Ga3PdSc2 in P6_3/mmc
functional: PBEsol
elastic constant C33: 214.6 GPa
elastic constant C44: 65.05 GPa
isotropic Poisson ratio (VRH): 0.265
polycrystalline longitudinal sound velocity: 5.383 km/s
polycrystalline shear wave velocity: 3.042 km/s
Debye temperature from elastic constants: 394.5 K

VCoNi2Si5 in Imm2, (100) surface, 5.7 Å film
functional: LDA
remark: doubtful: it includes the strain energy of another functional's geometry
E_surf: 2.1 J/m^2

NiCo5Mn4 in P4/mmm
functional: r2SCAN+rVV10
density of states N(E) averaged over approximately EF ± 0.4 eV: 0.822 states/eV per atom
spin polarization near the Fermi level: 14.32 %
largest atomic spin magnetic moment: 3.273 μB

ordered Cs0.5Rb0.5F2 in Cmmm
functional: PBEsol
polycrystalline shear wave velocity: 1.760 km/s
Debye temperature from elastic constants: 216.2 K